At the DFT-r2SCAN level, intermetallic Nb₂FePd (#123) shows a ρλ along the worst axis of 13.8 ×10⁻¹⁶ Ω m² and a spin polarization P of the electric current of 17 %.
According to DFT-r2SCAN, lithium gallium hydride (Li₂GaH₅) (#141) has an electron eff. mass (ab plane) of 0.55 mₑ and an electron effective mass along the c axis of 0.80 mₑ.
At the r2SCAN+rVV10 level, rubidium cobalt chromium telluride (RbCoCrTe₃) (#11) shows a nearest-neighbour Co–Co distance of 2.56 Å, a NN Co–Te separation of 2.59 Å, a NN Cr–Te separation of 2.74 Å and a NN Rb–Te separation of 3.60 Å.
According to r2SCAN+U, As₂BaMnO₈ (#12) has a me* along b of 9.7 mₑ and a [101̄]-direction electron mass of 11 mₑ.
At the DFT-r2SCAN level, rubidium magnesium zinc fluoride (Rb₂MgZn₃F₁₂) (#166) shows an average Rb Bader charge of 0.94 e, an average Mg Bader charge of 1.79 e, an average Zn Bader charge of 1.69 e and an average F Bader charge of -0.73 e.
At the r2SCAN+U level, lanthanum manganese oxide (LaMnO₄) (#14) shows a magnitude of the Mn quadrupole coupling constant of 31.4 MHz and a max. NQR freq. (Mn) of 8.90 MHz.
At the DFT-r2SCAN level, intermetallic HfRhAl (#62) shows a main component Vzz of the EFG tensor at Al of 2.09 ×10²¹ V/m², a (Vxx − Vyy)/Vzz at the Al site of 0.17, a magnitude of the Al quadrupole coupling constant of 7.42 MHz and a max. NQR freq. (Al) of 2.21 MHz.
According to DFT-r2SCAN, intermetallic SrInGa (#12) has an average Sr Bader charge of 1.31 e, an average In Bader charge of -0.59 e and an average Ga Bader charge of -0.72 e.
According to DFT-r2SCAN, intermetallic La₂Cu₄AuSn₃ (#115) has a ρλ along the worst axis of 29.2 ×10⁻¹⁶ Ω m².
According to DFT-r2SCAN, intermetallic Ti₈NbBi₂ (#12) has a nearest-neighbour Ti–Ti distance of 2.71 Å, a NN Ti–Nb separation of 2.82 Å and a NN Ti–Bi separation of 2.89 Å.
At the DFT-r2SCAN level, aluminum tantalum nitride (AlTa₇N₈) (#225) shows an elastic stiffness C11 of 722 GPa, an elastic stiffness C12 of 146 GPa and an elastic stiffness C44 of 69.9 GPa.
According to r2SCAN+U, manganese indium fluoride (MnIn₂F₅) (#60) has a net magnetic moment μ of 0.0 μB/atom.